When Co3Cu5Ru4 [P3m1, #156] is calculated with TM, the net magnetic moment μ is 0.47 Bohr magnetons per atom. When GaLa2Te [Cmcm, #63] is calculated with GGA-PBEsol, the ΔEf is -1.07 eV atom⁻¹.